Computed values

Task: estimate the hybrid DFT (HSE06) result for Pd$_{Al}$ in ordered Ga$_{0.125}$Al$_{0.875}$N (Cm, #8) (chemically ordered alloy, 2a site, 4 N neighbors, mean bond length 1.90 Å) (remark: less sure for a partly filled d or f shell; the host's gap may be too narrow).
Answer: triple acceptor level (2-/3-) above E$_{v}$ 4.34 eV and triple acceptor level (2-/3-) below E$_{c}$ 0.89 eV

Task: estimate the hybrid DFT (HSE06) result for Sn$_{Zn}$ in ordered ZnSe$_{0.25}$S$_{0.75}$ (P$\bar{4}$3m, #215) (alloy with an ordered atomic arrangement) (remark: a charge may not be stable; the host's gap may be too narrow).
Answer: double donor level (2+/+) above E$_{v}$ 1.46 eV, double donor level (2+/+) below E$_{c}$ 1.57 eV, donor level (+/0) above E$_{v}$ 1.55 eV and donor level (+/0) below E$_{c}$ 1.49 eV

Q: What does r2SCAN with HSE06 band edges give for Mg$_{i}$ in zircon-type ZrSiO$_{4}$ (remark: the carriers may be the host's own; a lower state may be missing; a charge may not be stable; the host's gap may be too narrow; the carriers probably lie mostly on the host's atoms)?
A: The double donor level (2+/+) above E$_{v}$ is 5.29 eV, the double donor level (2+/+) below E$_{c}$ is 1.16 eV, the donor level (+/0) above E$_{v}$ is 5.33 eV and the donor level (+/0) below E$_{c}$ is 1.12 eV.

Q: What does DD-RSH-CAM give for C$_{Ga}$ in ordered Ga$_{0.875}$Al$_{0.125}$As (F$\bar{4}$3m, #216) (chemically ordered alloy, 4a site, 4 As neighbors, mean bond length 2.46 Å) (remark: spin-orbit coupling matters here, and is left out; this method missed its lab check)?
A: The donor level (+/0) above E$_{v}$ is 1.14 eV, the donor level (+/0) below E$_{c}$ is 0.57 eV, the acceptor level (0/-) above E$_{v}$ is 1.46 eV and the acceptor level (0/-) below E$_{c}$ is 0.25 eV.